First-principles data

WC run on cubic lithium hexafluoroarsenate (LiAsF6) in Fm-3m, on the lattice of LiPF6 finished: calculated lowest direct band-gap energy E_dir = 5.838 eV
RS-DDH run on monoclinic BeBrCl3Cu2 in Cm, -2.4% biaxial strain in the (010) plane finished: calculated lowest direct band-gap energy E_dir = 4.877 eV
PBEsol run on tetragonal BHg2LiSe4 in I-4, -1.5% biaxial strain in the (001) plane finished: calculated lowest direct band-gap energy E_dir = 0.894 eV
HSE06 run on RbLiBr2 in Immm, +1.5% uniaxial strain along [100] finished: calculated lowest direct band-gap energy E_dir = 5.400 eV
rVV10 run on trigonal S2Se4Sn2Ti in P3m1 finished: calculated lowest direct band-gap energy E_dir = 0.302 eV
mTASK run on tetragonal InLuOSe2 in P4/nmm, on the lattice of LaInOSe2 finished: calculated lowest direct band-gap energy E_dir = 1.779 eV
r2SCAN run on zinc-blende magnesium selenide, +2.4% biaxial strain in the (001) plane finished: calculated lowest direct band-gap energy E_dir = 3.167 eV; vs experiment: unstrained MgSe (zinc blende, F-43m): band gap 4.05 eV (300 K)
OFR2 run on β-cristobalite aluminum phosphate in F-43m finished: calculated lowest direct band-gap energy E_dir = 5.360 eV
LDA run on orthorhombic InLiSSe in I212121, -1.5% uniaxial strain along [100] finished: calculated lowest direct band-gap energy E_dir = 1.753 eV
HSE06 run on monoclinic HgNa2SSe3Sn in Cm finished: calculated lowest direct band-gap energy E_dir = 1.701 eV
GW (G₀W₀@r²SCAN) run on InGa3P2Sb2 in P-4m2 finished: calculated lowest direct band-gap energy E_dir = 0.868 eV
HSE06 run on BiGaO3 in Cm, at 6 GPa finished: calculated lowest direct band-gap energy E_dir = 3.915 eV